First-principles data

With HSE06 ΔSCF on r²SCAN+rVV10 geometries, we obtain for a Ti atom (bonded to 4 O, and to O of the surface) of intact adsorbed Ti(OMe)4 on hydroxylated monoclinic HfO2(-111), with 2.3 terminal OH and 2.3 bridging OH per nm² (coverage 0.76 per nm²) (remark: its lab check passed, but had no case like this; its calibration, in a metal, may not carry over; a bond of the surface opens; less sure, as electrons probably drifted into a level that the hole pulls down; less sure for a transition metal in a compound) an E_B(Ti 2p3/2) (adsorbate-free surface E_vac = 0, calibrated to one experimental line) of 463.57 eV.

With HSE06 ΔSCF on r²SCAN+rVV10 geometries, we obtain for a surface Ti atom (bonded to 5 O, and to O of the adsorbate; 1.5 Å below the adsorbate-free surface's top heavy atom) beside the adsorbed product of the step O-H* + Ti(OMe)4 → O-Ti(OMe)3* + MeOH on hydroxylated (001) face of anatase-phase TiO2 bearing 4.7 terminal OH groups per square nanometer (areal coverage of 0.78 per square nanometer) (remark: its lab check passed, but had no case like this; the real surface's full reconstruction is left out; its calibration, in a metal, may not carry over; the product may have lower forms; less sure for a transition metal in a compound) an E_B(Ti 2p3/2) (adsorbate-free surface E_vac = 0, calibrated to one experimental line) of 463.72 eV.

Calculations on a Ti atom (bonded to 4 F, and to O of the surface) of intact adsorbed TiF4 on Ru(0001) with a quarter monolayer of atomic oxygen adsorbed at hcp hollows in a (2×2) arrangement (areal coverage of 0.99 per square nanometer) with r²SCAN ΔSCF on r²SCAN+rVV10 geometries (remark: its lab check passed, but had no case like this; its calibration, in a metal, may not carry over; a bond of the surface opens; less sure for a transition metal in a compound) yield a Ti 2p3/2 core-level binding energy relative to E_F (calibrated against one experimental peak) of 456.61 eV.

With PBEsol ΔSCF on r²SCAN+rVV10 geometries, we obtain for a Ti atom (in C4H13N2OTi; bonded to O and 2 N, and to 2 O of the surface) of the adsorbed product of the step O-Ti(NMe2)3* + H2O → O-Ti(NMe2)2(OH)* + HNMe2 (earlier: Ti(NMe2)4 binds at O-H and loses NMe2 as HNMe2) on hydroxylated hexagonal La2O3(0001), with 10.0 OH per nm² (coverage 0.83 per nm²) (remark: its lab check passed, but had no case like this; one of several forms of this termination; the surface is metastable, as it has a lower form; its calibration, in a metal, may not carry over; the product may have lower forms; a little less sure, as it converged slowly; less sure for a transition metal in a compound) an E_B(Ti 2p3/2) (adsorbate-free surface E_vac = 0, calibrated to one experimental line) of 459.57 eV.